Calculated properties

r2SCAN+rVV10 run on polar Pca2_1 Hf0.5Zr0.5O2(001) slab between the Ti faces of two TiN(111) electrodes shorted together, 8 cation planes thick, ordered alloy, rock-salt TiN strained to fit the film, abrupt single-domain model, polarization counted from cubic fluorite, with Ta in place of the metal of the electrode's first plane at its top interface, polarized toward the top interface, at the interface that the polarization points away from (remark: not checked against measurements) finished: density of atomic contacts across the interface between film-side O and electrode-side Ti = 22.7 per nm², min. contact length (film O to electrode Ti) = 2.07 angstrom, average O–Ti contact length (O in the film, Ti in the electrode) = 2.15 angstrom, density of atomic contacts across the interface between film-side Zr and electrode-side Ti = 13.9 per nm², min. contact length (film Zr to electrode Ti) = 2.92 angstrom, average Zr–Ti contact length (Zr in the film, Ti in the electrode) = 3.48 angstrom